r2SCAN+rVV10 run on cesium germanium iodide (Amm2) finished: theoretical density = 4.66 g/cm3, ΔE vs. competing phases = -12 meV/atom, cohesive energy = 2.77 eV per atom
r2SCAN+rVV10 run on LaThN2I (I4mm), temperature: 300 finished: LTC in the direction of easiest heat flow at 300 K from the phonon Boltzmann equation at the r2SCAN level = 9.39 W m-1 K-1, lowest directional κL at 300 K (r2SCAN+vdW) = 0.88 W m-1 K-1, r2SCAN+rVV10 anisotropy ratio (max/min) of the lattice thermal conductivity at 300 K = 10.6, isotropic average of the lattice thermal conductivity tensor at 300 K without isotopic disorder (phonon Boltzmann equation, r2SCAN meta-GGA) = 6.56 W m-1 K-1, mean relative phonon linewidth at 300 K (dispersion-corrected r2SCAN) = 1.4 %, fractional contribution of intermode tunnelling to κph at T = 300 K from the phonon Boltzmann equation in r2SCAN = 1 %
DFT-r2SCAN run on cuprite cuprous oxide finished: calculated band gap = 0.79 eV; vs measured: band gap = 2.0 eV (0 K)
r2SCAN, of the electrons alone, at long wavelengths run on strontium yttrium oxide (Pnma) finished: refractive index = 1.964, birefringence = 0.048
DFT-r2SCAN run on K2Be(CO3)2 (C2) finished: theoretical density = 2.24 g/cm3, ΔE vs. competing phases = 5 meV/atom, cohesive energy = 5.44 eV per atom
r2SCAN+rVV10 run on KNaSe (Pnma) finished: calculated band gap = 2.75 eV
DFT-r2SCAN run on CsVWO6 (Cm) finished: static k value = 10.7
DFT-r2SCAN run on NaLiHg2Bi2 (P-3m1) finished: formation enthalpy = -0.22 eV per atom
DFT-r2SCAN run on CaMgCd4 (P6/mmm) finished: formation enthalpy = -0.23 eV per atom
DFT-HSE06 run on Mg3BN3 (P63/mmc) finished: net magnetic moment μ = 0.00 μ_B/atom
DFT-PBEsol run on Y3GaBr3 (Pm-3m) finished: resistivity of a square wire of width 8 nm at 300 K = 76.2 uOhm cm
DFT-r2SCAN run on Ba2Sr2As2O (I4/mmm) finished: static k value = 27.9